Computed values

We ran GGA-PBEsol on MgPt6Ag (space group Fm-3m, cubic) and found that its polycrystalline longitudinal sound velocity is 4.262 km/s, its shear sound speed (polycrystalline) is 2.034 km/s and its Debye temperature derived from elastic moduli is 275.1 K.

When CaAg2In (space group Fm-3m) is calculated with PET-OMAD-S (machine-learned potential), the polycrystalline longitudinal sound velocity is 3.467 km/s, the shear sound speed (polycrystalline) is 1.651 km/s and the Debye temperature derived from elastic moduli is 201.3 K.

We ran GGA-PBEsol on Mg3Y6AlIn2 (space group Immm, orthorhombic) and found that its polycrystalline longitudinal sound velocity is 4.626 km/s, its shear sound speed (polycrystalline) is 2.648 km/s and its Debye temperature derived from elastic moduli is 299.1 K.

When NbCuAg (space group P63/mmc) is calculated with GGA-PBEsol, the polycrystalline longitudinal sound velocity is 5.309 km/s, the shear sound speed (polycrystalline) is 2.828 km/s and the Debye temperature derived from elastic moduli is 381.7 K.

We ran MACE-MPA-0 (machine-learned potential) on Ti2TaSn (space group Fm-3m, cubic) and found that its polycrystalline longitudinal sound velocity is 4.868 km/s, its shear sound speed (polycrystalline) is 2.426 km/s and its Debye temperature derived from elastic moduli is 314.8 K.

When ordered Zn0.5Cd0.5Sb2 (space group Pc, monoclinic) is calculated with LDA, the polycrystalline longitudinal sound velocity is 3.553 km/s, the shear sound speed (polycrystalline) is 1.897 km/s and the Debye temperature derived from elastic moduli is 198.8 K.

When MgZnGa (space group F-43m) is calculated with PET-OMAD-S (machine-learned potential), the polycrystalline longitudinal sound velocity is 4.391 km/s, the shear sound speed (polycrystalline) is 2.324 km/s and the Debye temperature derived from elastic moduli is 291.3 K.

We ran r²SCAN on PdPt3Te4 (space group C2/m, monoclinic) and found that its polycrystalline longitudinal sound velocity is 3.498 km/s, its shear sound speed (polycrystalline) is 1.093 km/s and its Debye temperature derived from elastic moduli is 132.5 K.

We ran GGA-PBEsol on TaNb3Pt (space group Cm, monoclinic) and found that its polycrystalline longitudinal sound velocity is 4.986 km/s, its shear sound speed (polycrystalline) is 2.467 km/s and its Debye temperature derived from elastic moduli is 320.7 K.

When ordered Sc2HfAl0.5In0.5C (space group I4/mmm, tetragonal) is calculated with HSE, the polycrystalline longitudinal sound velocity is 6.341 km/s, the shear sound speed (polycrystalline) is 3.980 km/s and the Debye temperature derived from elastic moduli is 496.5 K.

We ran PET-OMat-S (machine-learned potential) on CaYZn4 (space group F-43m, cubic) and found that its polycrystalline longitudinal sound velocity is 4.173 km/s, its shear sound speed (polycrystalline) is 2.308 km/s and its Debye temperature derived from elastic moduli is 283.5 K.

We ran GGA-PBEsol on Ti2Ni2Si (space group Immm, orthorhombic) and found that its polycrystalline longitudinal sound velocity is 6.583 km/s, its shear sound speed (polycrystalline) is 3.166 km/s and its Debye temperature derived from elastic moduli is 448.2 K.

We ran GGA-PBEsol on HfZrN (space group Pmn21) and found that its polycrystalline longitudinal sound velocity is 5.582 km/s, its shear sound speed (polycrystalline) is 3.041 km/s and its Debye temperature derived from elastic moduli is 406.0 K.

We ran PET-MAD-S 1.6+D3(BJ) (machine-learned potential) on AlGa3P2AsSb (space group Pmm2) and found that its polycrystalline longitudinal sound velocity is 5.216 km/s, its shear sound speed (polycrystalline) is 3.006 km/s and its Debye temperature derived from elastic moduli is 351.7 K.

When ordered AgBSe0.5S1.5 (space group P1, triclinic) is calculated with GGA-PBEsol, the polycrystalline longitudinal sound velocity is 3.426 km/s, the shear sound speed (polycrystalline) is 1.892 km/s and the Debye temperature derived from elastic moduli is 232.3 K.

When Cu2CdSiTe3S (space group Cm, monoclinic) is calculated with GGA-PBEsol, the polycrystalline longitudinal sound velocity is 4.060 km/s, the shear sound speed (polycrystalline) is 2.065 km/s and the Debye temperature derived from elastic moduli is 236.1 K.